Relaxed structures from a DFT study of Ge substituting for Cu at the Σ5 (310)[001] symmetric tilt grain boundary in fcc Cu; one Ge atom per 0.20 nm² of boundary, pulled along its normal at 0 K with the lateral lattice held, 40-site bicrystal 3.6 Å across at its narrowest with boundaries 12 Å apart

They can include metastable forms, forms that only their symmetry keeps from distorting, and reference structures, such as a clean host or a free molecule. Many lattices were held, and may come from another functional. Learned potentials proposed many of the starting structures, and made any amorphous part.

A periodic cell (38 Cu and 2 Ge atoms), relaxed in r2SCAN with the lattice held, which leaves a compressive stress of 1.2 GPa along z:
40
Lattice="3.5828 0 0 0 5.6649 0 0 0 23.3143" pbc="T T T"
Cu 0.887 0.944 0.019
Cu 2.679 4.83 0.122
Cu 0.887 3.189 1.168
Cu 2.678 1.441 1.602
Cu 0.887 5.417 2.133
Cu 2.678 3.746 2.728
Cu 0.887 2.002 3.307
Cu 2.679 0.316 3.854
Cu 0.888 4.281 4.404
Cu 2.681 2.576 4.982
Cu 0.89 0.867 5.543
Cu 2.682 4.831 6.095
Cu 0.892 3.125 6.659
Cu 2.684 1.412 7.232
Cu 0.893 5.387 7.791
Cu 2.686 3.709 8.333
Cu 0.895 1.96 8.93
Cu 2.687 0.29 9.54
Cu 0.896 4.304 10.058
Ge 2.687 2.518 10.525
Cu 2.689 4.721 11.677
Cu 0.898 0.835 11.782
Cu 2.689 2.477 12.827
Cu 0.898 4.226 13.262
Cu 2.689 0.249 13.791
Cu 0.898 1.921 14.388
Cu 2.689 3.664 14.966
Cu 0.897 5.35 15.513
Cu 2.688 1.385 16.063
Cu 0.896 3.091 16.64
Cu 2.686 4.8 17.201
Cu 0.894 0.835 17.753
Cu 2.685 2.542 18.316
Cu 0.892 4.255 18.89
Cu 2.683 0.279 19.448
Cu 0.891 1.957 19.99
Cu 2.682 3.707 20.587
Cu 0.89 5.377 21.196
Cu 2.68 1.362 21.715
Ge 0.889 3.148 22.182

A periodic cell (38 Cu and 2 Ge atoms), relaxed in r2SCAN with the lattice held, which leaves a tensile stress of 4.3 GPa along z:
40
Lattice="3.5828 0 0 0 5.6649 0 0 0 24.0137" pbc="T T T"
Cu 0.893 0.896 0.012
Cu 2.685 4.797 0.214
Cu 0.894 3.141 1.193
Cu 2.685 1.396 1.668
Cu 0.894 5.384 2.203
Cu 2.686 3.71 2.815
Cu 0.894 1.984 3.404
Cu 2.686 0.297 3.975
Cu 0.894 4.27 4.537
Cu 2.686 2.571 5.129
Cu 0.894 0.87 5.703
Cu 2.686 4.838 6.276
Cu 0.894 3.141 6.852
Cu 2.686 1.435 7.441
Cu 0.894 5.417 8.014
Cu 2.686 3.739 8.578
Cu 0.894 2.007 9.179
Cu 2.685 0.33 9.806
Cu 0.894 4.349 10.339
Ge 2.685 2.551 10.851
Cu 2.684 4.767 12.019
Cu 0.892 0.865 12.223
Cu 2.683 2.521 13.201
Cu 0.892 4.265 13.675
Cu 2.683 0.278 14.21
Cu 0.892 1.952 14.823
Cu 2.683 3.677 15.411
Cu 0.891 5.365 15.982
Cu 2.683 1.391 16.544
Cu 0.891 3.09 17.136
Cu 2.683 4.791 17.71
Cu 0.891 0.823 18.284
Cu 2.683 2.521 18.859
Cu 0.891 4.227 19.448
Cu 2.682 0.245 20.021
Cu 0.891 1.922 20.584
Cu 2.683 3.655 21.186
Cu 0.891 5.332 21.813
Cu 2.683 1.313 22.346
Ge 0.892 3.11 22.857

A periodic cell (38 Cu and 2 Ge atoms), relaxed in r2SCAN with the lattice held, which leaves a tensile stress of 8.7 GPa along z:
40
Lattice="3.5828 0 0 0 5.6649 0 0 0 24.7131" pbc="T T T"
Cu 2.693 4.795 0.362
Cu 0.903 3.118 1.219
Cu 2.693 1.387 1.735
Cu 0.903 5.38 2.276
Cu 2.694 3.701 2.903
Cu 0.903 1.991 3.502
Cu 2.695 0.303 4.094
Cu 0.903 4.282 4.668
Cu 2.695 2.588 5.271
Cu 0.903 0.892 5.86
Cu 2.695 4.863 6.449
Cu 0.903 3.171 7.038
Cu 2.694 1.471 7.639
Cu 0.902 5.454 8.227
Cu 2.692 3.779 8.807
Cu 0.901 2.057 9.416
Cu 2.691 0.37 10.055
Cu 0.898 4.384 10.605
Ge 2.69 2.579 11.168
Cu 2.685 4.801 12.354
Cu 0.892 0.876 12.715
Cu 2.681 2.554 13.575
Cu 0.89 4.286 14.092
Cu 2.681 0.293 14.633
Cu 0.889 1.971 15.26
Cu 2.68 3.682 15.858
Cu 0.888 5.369 16.451
Cu 2.679 1.391 17.026
Cu 0.888 3.085 17.628
Cu 2.679 4.78 18.217
Cu 0.888 0.81 18.806
Cu 2.679 2.503 19.395
Cu 0.888 4.202 19.996
Cu 2.68 0.22 20.584
Cu 0.889 1.895 21.164
Cu 2.681 3.617 21.773
Cu 0.89 5.304 22.41
Cu 2.684 1.291 22.961
Ge 0.891 3.096 23.525
Cu 0.899 0.872 24.71

A periodic cell (38 Cu and 2 Ge atoms), relaxed in r2SCAN with the lattice held, which leaves a tensile stress of 11.9 GPa along z:
40
Lattice="3.5828 0 0 0 5.6649 0 0 0 25.4126" pbc="T T T"
Cu 2.698 4.809 0.529
Cu 0.906 3.11 1.242
Cu 2.697 1.395 1.808
Cu 0.907 5.387 2.364
Cu 2.699 3.703 2.997
Cu 0.908 2.007 3.603
Cu 2.7 0.322 4.218
Cu 0.909 4.304 4.803
Cu 2.701 2.616 5.413
Cu 0.91 0.928 6.017
Cu 2.701 4.902 6.618
Cu 0.91 3.213 7.221
Cu 2.701 1.52 7.834
Cu 0.909 5.503 8.435
Cu 2.7 3.831 9.021
Cu 0.909 2.115 9.647
Cu 2.7 0.419 10.288
Cu 0.905 4.421 10.862
Ge 2.698 2.62 11.47
Cu 2.684 4.823 12.695
Cu 0.887 0.865 13.236
Cu 2.679 2.564 13.949
Cu 0.888 4.279 14.514
Cu 2.678 0.286 15.071
Cu 0.886 1.971 15.703
Cu 2.677 3.666 16.309
Cu 0.885 5.352 16.924
Cu 2.676 1.369 17.509
Cu 0.884 3.058 18.119
Cu 2.676 4.746 18.723
Cu 0.884 0.772 19.324
Cu 2.675 2.461 19.927
Cu 0.884 4.154 20.54
Cu 2.676 0.171 21.14
Cu 0.885 1.843 21.727
Cu 2.677 3.559 22.353
Cu 0.886 5.256 22.994
Cu 2.681 1.254 23.568
Ge 0.888 3.055 24.176
Cu 0.901 0.852 25.401

A periodic cell (38 Cu and 2 Ge atoms), relaxed in r2SCAN with the lattice held, which leaves a tensile stress of 14.1 GPa along z:
40
Lattice="3.5828 0 0 0 5.6649 0 0 0 26.112" pbc="T T T"
Cu 0.911 0.869 0.02
Cu 2.707 4.874 0.706
Cu 0.915 3.153 1.272
Cu 2.707 1.457 1.9
Cu 0.917 5.439 2.476
Cu 2.708 3.748 3.103
Cu 0.917 2.066 3.717
Cu 2.709 0.383 4.351
Cu 0.917 4.368 4.944
Cu 2.708 2.684 5.558
Cu 0.917 1.001 6.176
Cu 2.707 4.978 6.787
Cu 0.916 3.292 7.399
Cu 2.706 1.604 8.021
Cu 0.914 5.587 8.634
Cu 2.704 3.919 9.226
Cu 0.912 2.204 9.86
Cu 2.702 0.501 10.5
Cu 0.907 4.491 11.117
Ge 2.698 2.695 11.739
Cu 2.681 4.802 13.076
Cu 0.885 0.797 13.761
Cu 2.677 2.519 14.328
Cu 0.885 4.215 14.956
Cu 2.675 0.232 15.532
Cu 0.884 1.923 16.159
Cu 2.675 3.605 16.773
Cu 0.883 5.288 17.407
Cu 2.674 1.303 18.001
Cu 0.883 2.987 18.615
Cu 2.675 4.67 19.233
Cu 0.884 0.693 19.844
Cu 2.676 2.378 20.456
Cu 0.886 4.066 21.079
Cu 2.678 0.084 21.691
Cu 0.888 1.751 22.283
Cu 2.68 3.467 22.917
Cu 0.891 5.17 23.557
Cu 2.686 1.18 24.174
Ge 0.893 2.977 24.794

A periodic cell (38 Cu and 2 Ge atoms), relaxed in r2SCAN with the lattice held, which leaves a tensile stress of 14.6 GPa along z:
40
Lattice="3.5828 0 0 0 5.6649 0 0 0 26.4617" pbc="T T T"
Cu 0.915 0.919 0.076
Cu 2.709 4.936 0.806
Cu 0.917 3.205 1.31
Cu 2.709 1.517 1.964
Cu 0.919 5.491 2.549
Cu 2.71 3.795 3.173
Cu 0.919 2.117 3.789
Cu 2.711 0.434 4.428
Cu 0.92 4.42 5.022
Cu 2.712 2.735 5.638
Cu 0.92 1.053 6.26
Cu 2.712 5.03 6.875
Cu 0.92 3.346 7.487
Cu 2.711 1.66 8.109
Cu 0.92 5.641 8.729
Cu 2.71 3.975 9.326
Cu 0.918 2.26 9.956
Cu 2.709 0.559 10.585
Cu 0.914 4.539 11.237
Ge 2.705 2.749 11.846
Cu 2.681 4.752 13.303
Cu 0.886 0.735 14.029
Cu 2.678 2.465 14.536
Cu 0.885 4.153 15.19
Cu 2.676 0.179 15.773
Cu 0.884 1.875 16.397
Cu 2.676 3.553 17.015
Cu 0.883 5.236 17.653
Cu 2.674 1.25 18.248
Cu 0.883 2.934 18.862
Cu 2.674 4.616 19.485
Cu 0.883 0.639 20.101
Cu 2.675 2.323 20.713
Cu 0.884 4.009 21.336
Cu 2.676 0.029 21.957
Cu 0.885 1.694 22.552
Cu 2.678 3.409 23.185
Cu 0.888 5.111 23.811
Cu 2.682 1.131 24.467
Ge 0.891 2.921 25.077

A periodic cell (38 Cu and 2 Ge atoms), relaxed in PBEsol with the lattice held, which leaves a compressive stress of 1.3 GPa along z:
40
Lattice="3.5692 0 0 0 5.6434 0 0 0 23.2259" pbc="T T T"
Cu 0.893 0.921 0.011
Cu 2.678 4.789 0.104
Cu 0.894 3.17 1.16
Cu 2.678 1.436 1.581
Cu 0.894 5.393 2.119
Cu 2.678 3.729 2.712
Cu 0.894 1.99 3.288
Cu 2.679 0.314 3.829
Cu 0.894 4.264 4.382
Cu 2.678 2.566 4.955
Cu 0.894 0.864 5.514
Cu 2.678 4.816 6.064
Cu 0.894 3.117 6.628
Cu 2.678 1.411 7.197
Cu 0.894 5.372 7.754
Cu 2.678 3.701 8.294
Cu 0.894 1.958 8.888
Cu 2.678 0.296 9.495
Cu 0.894 4.297 10.014
Ge 2.679 2.516 10.482
Cu 2.678 4.716 11.624
Cu 0.893 0.848 11.716
Cu 2.678 2.466 12.773
Cu 0.893 4.201 13.194
Cu 2.678 0.244 13.732
Cu 0.893 1.907 14.325
Cu 2.677 3.646 14.901
Cu 0.893 5.323 15.442
Cu 2.677 1.373 15.995
Cu 0.893 3.071 16.568
Cu 2.677 4.773 17.127
Cu 0.893 0.821 17.677
Cu 2.677 2.52 18.241
Cu 0.893 4.226 18.81
Cu 2.677 0.265 19.367
Cu 0.893 1.937 19.908
Cu 2.678 3.679 20.5
Cu 0.893 5.341 21.108
Cu 2.677 1.341 21.628
Ge 0.893 3.122 22.095

A periodic cell (38 Cu and 2 Ge atoms), relaxed in PBEsol with the lattice held, which leaves a tensile stress of 4.4 GPa along z:
40
Lattice="3.5692 0 0 0 5.6434 0 0 0 23.9227" pbc="T T T"
Cu 0.884 0.882 0.005
Cu 2.668 4.762 0.174
Cu 0.884 3.128 1.186
Cu 2.669 1.394 1.646
Cu 0.884 5.364 2.187
Cu 2.669 3.697 2.799
Cu 0.884 1.975 3.385
Cu 2.669 0.296 3.95
Cu 0.884 4.253 4.514
Cu 2.669 2.561 5.104
Cu 0.884 0.866 5.676
Cu 2.669 4.821 6.247
Cu 0.885 3.129 6.821
Cu 2.67 1.429 7.407
Cu 0.885 5.395 7.98
Cu 2.67 3.723 8.542
Cu 0.885 1.999 9.139
Cu 2.67 0.33 9.763
Cu 0.885 4.335 10.298
Ge 2.67 2.542 10.809
Cu 2.669 4.76 11.966
Cu 0.884 0.879 12.137
Cu 2.669 2.512 13.147
Cu 0.885 4.246 13.606
Cu 2.67 0.276 14.148
Cu 0.885 1.943 14.76
Cu 2.67 3.665 15.346
Cu 0.885 5.344 15.911
Cu 2.67 1.387 16.476
Cu 0.885 3.079 17.065
Cu 2.67 4.773 17.637
Cu 0.886 0.819 18.207
Cu 2.67 2.511 18.783
Cu 0.886 4.21 19.369
Cu 2.67 0.244 19.941
Cu 0.886 1.916 20.503
Cu 2.67 3.641 21.1
Cu 0.886 5.31 21.725
Cu 2.67 1.304 22.259
Ge 0.886 3.099 22.771

A periodic cell (38 Cu and 2 Ge atoms), relaxed in PBEsol with the lattice held, which leaves a tensile stress of 9.1 GPa along z:
40
Lattice="3.5692 0 0 0 5.6434 0 0 0 24.6194" pbc="T T T"
Cu 2.668 4.744 0.315
Cu 0.883 3.089 1.22
Cu 2.668 1.364 1.713
Cu 0.884 5.342 2.26
Cu 2.668 3.67 2.89
Cu 0.884 1.961 3.486
Cu 2.668 0.282 4.071
Cu 0.884 4.244 4.648
Cu 2.668 2.556 5.249
Cu 0.884 0.867 5.835
Cu 2.668 4.824 6.423
Cu 0.884 3.137 7.011
Cu 2.669 1.444 7.61
Cu 0.884 5.41 8.197
Cu 2.669 3.74 8.777
Cu 0.884 2.028 9.381
Cu 2.669 0.348 10.012
Cu 0.884 4.351 10.571
Ge 2.669 2.544 11.137
Cu 2.669 4.784 12.302
Cu 0.884 0.889 12.62
Cu 2.669 2.544 13.529
Cu 0.884 4.269 14.023
Cu 2.669 0.292 14.569
Cu 0.884 1.963 15.199
Cu 2.669 3.672 15.795
Cu 0.884 5.351 16.38
Cu 2.669 1.389 16.957
Cu 0.884 3.077 17.559
Cu 2.669 4.766 18.145
Cu 0.884 0.809 18.732
Cu 2.669 2.496 19.32
Cu 0.884 4.189 19.92
Cu 2.669 0.223 20.506
Cu 0.885 1.893 21.086
Cu 2.669 3.605 21.69
Cu 0.885 5.285 22.322
Cu 2.669 1.283 22.88
Ge 0.885 3.088 23.446
Cu 0.884 0.848 24.612

A periodic cell (38 Cu and 2 Ge atoms), relaxed in PBEsol with the lattice held, which leaves a tensile stress of 12.5 GPa along z:
40
Lattice="3.5692 0 0 0 5.6434 0 0 0 25.3162" pbc="T T T"
Cu 2.669 4.739 0.469
Cu 0.884 3.062 1.251
Cu 2.668 1.352 1.782
Cu 0.884 5.332 2.341
Cu 2.668 3.655 2.982
Cu 0.884 1.959 3.585
Cu 2.669 0.282 4.191
Cu 0.884 4.248 4.78
Cu 2.668 2.565 5.39
Cu 0.884 0.882 5.99
Cu 2.668 4.842 6.591
Cu 0.883 3.16 7.193
Cu 2.668 1.472 7.805
Cu 0.883 5.438 8.404
Cu 2.668 3.77 8.994
Cu 0.883 2.066 9.611
Cu 2.667 0.375 10.245
Cu 0.883 4.368 10.831
Ge 2.668 2.555 11.454
Cu 2.668 4.805 12.637
Cu 0.883 0.885 13.128
Cu 2.668 2.563 13.909
Cu 0.883 4.273 14.44
Cu 2.667 0.293 15
Cu 0.883 1.97 15.64
Cu 2.668 3.666 16.243
Cu 0.883 5.343 16.85
Cu 2.667 1.377 17.438
Cu 0.883 3.06 18.049
Cu 2.667 4.744 18.649
Cu 0.883 0.783 19.249
Cu 2.668 2.466 19.851
Cu 0.883 4.154 20.463
Cu 2.667 0.188 21.062
Cu 0.883 1.856 21.653
Cu 2.667 3.559 22.27
Cu 0.883 5.251 22.903
Cu 2.668 1.259 23.489
Ge 0.882 3.071 24.112
Cu 0.884 0.82 25.294

A periodic cell (38 Cu and 2 Ge atoms), relaxed in PBEsol with the lattice held, which leaves a tensile stress of 15.0 GPa along z:
40
Lattice="3.5692 0 0 0 5.6434 0 0 0 26.013" pbc="T T T"
Cu 2.671 4.782 0.632
Cu 0.886 3.081 1.285
Cu 2.671 1.385 1.864
Cu 0.887 5.361 2.441
Cu 2.671 3.679 3.082
Cu 0.886 1.993 3.693
Cu 2.671 0.318 4.319
Cu 0.886 4.286 4.917
Cu 2.67 2.606 5.533
Cu 0.886 0.927 6.148
Cu 2.671 4.889 6.758
Cu 0.887 3.208 7.372
Cu 2.671 1.525 7.995
Cu 0.886 5.49 8.606
Cu 2.671 3.826 9.199
Cu 0.887 2.123 9.829
Cu 2.671 0.425 10.468
Cu 0.886 4.401 11.083
Ge 2.672 2.59 11.751
Cu 2.671 4.801 12.989
Cu 0.887 0.846 13.64
Cu 2.671 2.547 14.291
Cu 0.886 4.242 14.871
Cu 2.671 0.267 15.448
Cu 0.886 1.949 16.088
Cu 2.671 3.634 16.699
Cu 0.886 5.31 17.326
Cu 2.67 1.341 17.923
Cu 0.885 3.022 18.539
Cu 2.67 4.7 19.154
Cu 0.885 0.738 19.764
Cu 2.67 2.419 20.378
Cu 0.886 4.103 21.001
Cu 2.67 0.137 21.612
Cu 0.885 1.802 22.206
Cu 2.67 3.504 22.836
Cu 0.885 5.203 23.475
Cu 2.67 1.226 24.09
Ge 0.885 3.039 24.758
Cu 0.886 0.827 25.996

A periodic cell (38 Cu and 2 Ge atoms), relaxed in PBEsol with the lattice held, which leaves a tensile stress of 15.5 GPa along z:
40
Lattice="3.5692 0 0 0 5.6434 0 0 0 26.7098" pbc="T T T"
Cu 0.886 0.965 0.113
Cu 2.67 4.96 0.859
Cu 0.885 3.238 1.365
Cu 2.67 1.562 1.999
Cu 0.885 5.519 2.592
Cu 2.67 3.826 3.22
Cu 0.885 2.15 3.834
Cu 2.67 0.475 4.468
Cu 0.885 4.443 5.065
Cu 2.67 2.764 5.679
Cu 0.885 1.086 6.302
Cu 2.67 5.049 6.916
Cu 0.885 3.37 7.527
Cu 2.67 1.69 8.148
Cu 0.885 0.005 8.769
Cu 2.67 3.988 9.371
Cu 0.886 2.283 9.989
Cu 2.671 0.582 10.603
Cu 0.886 4.541 11.305
Ge 2.671 2.738 11.914
Cu 2.672 4.659 13.465
Cu 0.888 0.664 14.21
Cu 2.672 2.385 14.718
Cu 0.888 4.062 15.351
Cu 2.672 0.104 15.945
Cu 0.888 1.796 16.572
Cu 2.672 3.472 17.186
Cu 0.888 5.147 17.82
Cu 2.672 1.179 18.418
Cu 0.888 2.858 19.031
Cu 2.672 4.536 19.654
Cu 0.887 0.573 20.268
Cu 2.672 2.252 20.879
Cu 0.887 3.931 21.5
Cu 2.672 5.617 22.122
Cu 0.887 1.633 22.724
Cu 2.672 3.338 23.342
Cu 0.887 5.039 23.955
Cu 2.671 1.079 24.658
Ge 0.886 2.882 25.266

A periodic cell (38 Cu and 2 Ge atoms), relaxed in RPBE with the lattice held, which leaves a compressive stress of 0.7 GPa along z:
40
Lattice="3.6801 0 0 0 5.8187 0 0 0 23.9472" pbc="T T T"
Cu 0.917 0.962 0.014
Cu 2.758 4.957 0.117
Cu 0.917 3.275 1.19
Cu 2.757 1.483 1.638
Cu 0.917 5.565 2.188
Cu 2.757 3.849 2.797
Cu 0.917 2.059 3.39
Cu 2.757 0.329 3.955
Cu 0.917 4.401 4.52
Cu 2.757 2.651 5.113
Cu 0.917 0.898 5.689
Cu 2.757 4.97 6.257
Cu 0.917 3.219 6.837
Cu 2.757 1.459 7.426
Cu 0.917 5.545 8
Cu 2.757 3.821 8.554
Cu 0.917 2.024 9.169
Cu 2.757 0.306 9.796
Cu 0.917 4.426 10.325
Ge 2.758 2.594 10.803
Cu 2.758 4.847 11.988
Cu 0.918 0.851 12.091
Cu 2.757 2.533 13.164
Cu 0.917 4.325 13.611
Cu 2.757 0.244 14.161
Cu 0.917 1.959 14.771
Cu 2.757 3.75 15.363
Cu 0.917 5.48 15.929
Cu 2.757 1.408 16.494
Cu 0.917 3.157 17.087
Cu 2.757 4.911 17.663
Cu 0.916 0.838 18.23
Cu 2.757 2.59 18.811
Cu 0.917 4.349 19.399
Cu 2.757 0.263 19.973
Cu 0.917 1.988 20.529
Cu 2.756 3.784 21.143
Cu 0.916 5.502 21.77
Cu 2.757 1.382 22.299
Ge 0.916 3.214 22.777

A periodic cell (38 Cu and 2 Ge atoms), relaxed in RPBE with the lattice held, which leaves a tensile stress of 3.5 GPa along z:
40
Lattice="3.6801 0 0 0 5.8187 0 0 0 24.6656" pbc="T T T"
Cu 0.914 0.925 0.007
Cu 2.754 4.938 0.207
Cu 0.914 3.239 1.217
Cu 2.754 1.448 1.704
Cu 0.914 5.541 2.258
Cu 2.754 3.822 2.886
Cu 0.914 2.049 3.489
Cu 2.755 0.316 4.078
Cu 0.915 4.396 4.656
Cu 2.754 2.651 5.264
Cu 0.914 0.905 5.854
Cu 2.754 4.98 6.443
Cu 0.915 3.236 7.036
Cu 2.755 1.484 7.64
Cu 0.915 5.573 8.229
Cu 2.755 3.848 8.806
Cu 0.915 2.069 9.426
Cu 2.755 0.343 10.069
Cu 0.915 4.467 10.612
Ge 2.754 2.621 11.14
Cu 2.755 4.889 12.337
Cu 0.915 0.879 12.538
Cu 2.754 2.576 13.549
Cu 0.915 4.366 14.036
Cu 2.755 0.272 14.589
Cu 0.915 1.992 15.218
Cu 2.755 3.764 15.821
Cu 0.915 5.497 16.41
Cu 2.755 1.417 16.988
Cu 0.915 3.161 17.596
Cu 2.755 4.907 18.187
Cu 0.915 0.832 18.775
Cu 2.755 2.575 19.368
Cu 0.915 4.328 19.973
Cu 2.755 0.238 20.562
Cu 0.915 1.962 21.138
Cu 2.755 3.741 21.758
Cu 0.915 5.468 22.404
Cu 2.755 1.343 22.945
Ge 0.915 3.187 23.472

A periodic cell (38 Cu and 2 Ge atoms), relaxed in RPBE with the lattice held, which leaves a tensile stress of 6.9 GPa along z:
40
Lattice="3.6801 0 0 0 5.8187 0 0 0 25.384" pbc="T T T"
Cu 2.759 4.926 0.361
Cu 0.919 3.205 1.244
Cu 2.759 1.428 1.771
Cu 0.918 5.527 2.331
Cu 2.759 3.802 2.975
Cu 0.919 2.044 3.589
Cu 2.759 0.311 4.199
Cu 0.919 4.396 4.789
Cu 2.759 2.656 5.408
Cu 0.919 0.915 6.014
Cu 2.759 4.994 6.618
Cu 0.919 3.254 7.225
Cu 2.759 1.509 7.842
Cu 0.919 5.599 8.447
Cu 2.759 3.876 9.039
Cu 0.919 2.109 9.669
Cu 2.759 0.372 10.32
Cu 0.919 4.49 10.886
Ge 2.759 2.635 11.468
Cu 2.759 4.915 12.681
Cu 0.918 0.884 13.051
Cu 2.759 2.604 13.937
Cu 0.919 4.382 14.463
Cu 2.759 0.282 15.022
Cu 0.918 2.007 15.667
Cu 2.759 3.765 16.28
Cu 0.919 5.498 16.89
Cu 2.759 1.413 17.481
Cu 0.919 3.153 18.1
Cu 2.759 4.894 18.705
Cu 0.919 0.816 19.31
Cu 2.759 2.555 19.916
Cu 0.919 4.3 20.534
Cu 2.759 0.21 21.138
Cu 0.919 1.932 21.73
Cu 2.759 3.7 22.36
Cu 0.919 5.436 23.012
Cu 2.759 1.318 23.577
Ge 0.919 3.173 24.16
Cu 0.919 0.894 25.373

A periodic cell (38 Cu and 2 Ge atoms), relaxed in RPBE with the lattice held, which leaves a tensile stress of 9.4 GPa along z:
40
Lattice="3.6801 0 0 0 5.8187 0 0 0 26.1024" pbc="T T T"
Cu 2.756 4.949 0.541
Cu 0.916 3.204 1.277
Cu 2.756 1.444 1.852
Cu 0.916 5.542 2.425
Cu 2.756 3.81 3.076
Cu 0.916 2.066 3.698
Cu 2.756 0.334 4.329
Cu 0.916 4.422 4.931
Cu 2.756 2.686 5.557
Cu 0.916 0.951 6.177
Cu 2.756 5.031 6.794
Cu 0.917 3.295 7.414
Cu 2.757 1.555 8.044
Cu 0.916 5.645 8.662
Cu 2.756 3.925 9.26
Cu 0.916 2.163 9.905
Cu 2.756 0.416 10.561
Cu 0.916 4.522 11.153
Ge 2.757 2.666 11.786
Cu 2.756 4.931 13.036
Cu 0.916 0.866 13.591
Cu 2.756 2.61 14.329
Cu 0.916 4.371 14.903
Cu 2.756 0.272 15.476
Cu 0.916 2.004 16.127
Cu 2.756 3.748 16.749
Cu 0.916 5.48 17.38
Cu 2.756 1.392 17.982
Cu 0.916 3.128 18.608
Cu 2.756 4.863 19.228
Cu 0.916 0.783 19.845
Cu 2.756 2.518 20.465
Cu 0.916 4.259 21.094
Cu 2.756 0.169 21.713
Cu 0.916 1.889 22.311
Cu 2.756 3.651 22.956
Cu 0.916 5.397 23.612
Cu 2.756 1.292 24.204
Ge 0.916 3.148 24.837
Cu 0.916 0.883 26.087

A periodic cell (38 Cu and 2 Ge atoms), relaxed in RPBE with the lattice held, which leaves a tensile stress of 10.9 GPa along z:
40
Lattice="3.6801 0 0 0 5.8187 0 0 0 26.8208" pbc="T T T"
Cu 0.913 0.909 0.008
Cu 2.754 5.013 0.718
Cu 0.914 3.246 1.313
Cu 2.754 1.503 1.945
Cu 0.914 5.592 2.536
Cu 2.754 3.852 3.185
Cu 0.914 2.12 3.815
Cu 2.754 0.389 4.464
Cu 0.914 4.481 5.074
Cu 2.754 2.747 5.704
Cu 0.913 1.016 6.339
Cu 2.754 5.099 6.966
Cu 0.914 3.366 7.595
Cu 2.754 1.63 8.233
Cu 0.914 5.719 8.865
Cu 2.754 4.002 9.467
Cu 0.913 2.241 10.121
Cu 2.754 0.489 10.777
Cu 0.914 4.577 11.409
Ge 2.754 2.729 12.066
Cu 2.754 4.91 13.42
Cu 0.914 0.805 14.13
Cu 2.754 2.573 14.724
Cu 0.914 4.316 15.357
Cu 2.754 0.227 15.947
Cu 0.914 1.967 16.597
Cu 2.754 3.699 17.227
Cu 0.913 5.429 17.876
Cu 2.754 1.339 18.486
Cu 0.913 3.072 19.116
Cu 2.754 4.803 19.751
Cu 0.914 0.721 20.377
Cu 2.753 2.454 21.007
Cu 0.913 4.189 21.645
Cu 2.754 0.101 22.276
Cu 0.913 1.818 22.878
Cu 2.753 3.58 23.532
Cu 0.914 5.331 24.189
Cu 2.753 1.244 24.82
Ge 0.913 3.091 25.478

A periodic cell (38 Cu and 2 Ge atoms), relaxed in RPBE with the lattice held, which leaves a tensile stress of 11.0 GPa along z:
40
Lattice="3.6801 0 0 0 5.8187 0 0 0 27.18" pbc="T T T"
Cu 0.917 0.987 0.084
Cu 2.757 5.111 0.84
Cu 0.917 3.333 1.364
Cu 2.758 1.6 2.021
Cu 0.917 5.68 2.62
Cu 2.758 3.935 3.264
Cu 0.918 2.206 3.896
Cu 2.758 0.478 4.547
Cu 0.918 4.568 5.157
Cu 2.758 2.835 5.785
Cu 0.918 1.103 6.425
Cu 2.758 5.187 7.052
Cu 0.918 3.455 7.679
Cu 2.758 1.722 8.316
Cu 0.918 5.805 8.953
Cu 2.758 4.092 9.561
Cu 0.918 2.328 10.205
Cu 2.758 0.577 10.845
Cu 0.918 4.652 11.527
Ge 2.758 2.811 12.148
Cu 2.757 4.833 13.675
Cu 0.917 0.709 14.432
Cu 2.757 2.486 14.955
Cu 0.917 4.219 15.612
Cu 2.757 0.139 16.211
Cu 0.917 1.885 16.855
Cu 2.757 3.613 17.487
Cu 0.916 5.342 18.137
Cu 2.757 1.252 18.747
Cu 0.917 2.985 19.376
Cu 2.757 4.716 20.016
Cu 0.917 0.633 20.643
Cu 2.757 2.364 21.27
Cu 0.917 4.098 21.907
Cu 2.757 0.014 22.544
Cu 0.917 1.728 23.152
Cu 2.757 3.492 23.796
Cu 0.917 5.243 24.436
Cu 2.757 1.168 25.118
Ge 0.917 3.009 25.74
